First-principles data

At the BEEF-vdW level, monoclinic LaY₂Fe₄Ni₅ [C2, No. 5] shows a spin polarisation near the Fermi level of -54.19 % and a largest spin moment on one atom of 2.391 μB.
According to PBEsol, cubic CrAl₁₂(001) surface [Im3̄, No. 204] (7.5 Å thick film) (remark: doubtful) has a spin polarisation near the Fermi level of -18.31 %.
At the HSE06 level, a neutral yttrium monovacancy in cubic Y₄FeGa₁₂ [Im3̄m, No. 229] (34-site supercell) shows a spin polarisation near the Fermi level of -9.36 % and a largest spin moment on one atom of 2.826 μB.
At the HISS level, a palladium substitutional on nickel in orthorhombic RhCo₃Ni₂Al₆ [Fmmm, No. 69] (1 out of 4) (remark: doubtful) shows a spin polarisation near the Fermi level of 11.33 % and a net spin moment of the cell of 8.181 μB.
At the PBEsol level, a calcium substitutional on neodymium in tetragonal NdNi₂P₂ [I4/mmm, No. 139] (1 out of 5) shows a spin polarisation near the Fermi level of 65.36 %, a net spin moment of the cell of 12.4 μB and a largest spin moment on one atom of 3.069 μB.
At the r²SCAN level, monoclinic LaVOSe₂ [C2/m, No. 12] shows a spin polarisation near the Fermi level of 86.94 % and a largest spin moment on one atom of 1.940 μB.
At the PBEsol level, monoclinic Fe₇Ni₃(100) surface [C2/m, No. 12] (6.3 Å thick film) (remark: doubtful) shows a spin polarisation near the Fermi level of -54.81 %.
According to HSE06, the (11-20) surface of RuNi2Cu [R3m] (3.8 Å film) has a spin polarisation near the Fermi level of -10.27 % and a largest spin moment on one atom of 1.708 μB.
At the r²SCAN level, the (100) surface of BaCo2Ge2 [I4/mmm] (4.0 Å film) (remark: doubtful) shows a spin polarisation near the Fermi level of -3.17 %.
At the PBEsol level, a germanium substitutional on vanadium in triclinic copper(II) orthovanadate [P1̄, No. 2] (1 out of 4) (remark: doubtful: the cells may be in different spin or electronic states, so their differences needn't come from the stated change) shows a spin polarisation near the Fermi level of -6.42 % and a largest spin moment on one atom of 0.542 μB.
At the r²SCAN level, a neutral Cr vacancy in Hf2TiCrN4 [I-4m2] (32-atom cell) shows a spin polarisation near the Fermi level of 10.26 %.
According to HSE06, Sb substituting for In in Ni3In [Pm-3m] (1 in 8) (remark: doubtful: the average over energy may be far from the value at the Fermi level itself, and can even change the other way) has a spin polarisation near the Fermi level of -6.31 %.
At the vdW-DF2 level, tetragonal Fe₂ZnAl(100) surface [I4̄m2, No. 119] (3.6 Å thick film) (remark: doubtful) shows a spin polarisation near the Fermi level of -52.19 %.
At the PBEsol level, monoclinic YbFeGe [C2/m, No. 12] shows a spin polarisation near the Fermi level of -16.65 % and a largest spin moment on one atom of 1.282 μB.
According to PBEsol, rhombohedral Mg₈MnNi₁₅ [R3̄m, No. 166] (remark: doubtful) has a spin polarisation near the Fermi level of 1.71 %.
According to WC, the (110) surface of FePt2Zn [P4/mmm] (7.8 Å film) (remark: doubtful) has a spin polarisation near the Fermi level of -55.06 %.